Task: estimate the rev-vdW-DF2 result for the adsorbed Ta(HI)N species on the N-terminated (10-11) facet of ε-phase TaN.
Answer: shortest bond from adsorbate Ta to surface N 2.17 Å, shortest bond from adsorbate Ta to surface Ta 2.67 Å, shortest bond from adsorbate N to surface Ta 2.07 Å, Ta-I bond length within the adsorbate 2.99 Å, I-H bond length within the adsorbate 1.67 Å and Ta-N bond length within the adsorbate 1.89 Å

Q: What does r2SCAN+rVV10 give for Ta(NMe2)5 adsorbed on bare AlN(10-10) (coverage 0.59 per nm², intact) (remark: partly dissociated, with a bond stretched by over 18%; at best metastable, as a reacted form is lower in r2SCAN+rVV10)?
A: The shortest bond from adsorbate Ta to surface N is 2.19 Å, the shortest bond from adsorbate N to surface Al is 1.89 Å, the largest change in Ta-N bond length on adsorption is 0.482 Å, the largest change in C-N bond length on adsorption is 0.038 Å and the largest change in C-H bond length on adsorption is 0.019 Å.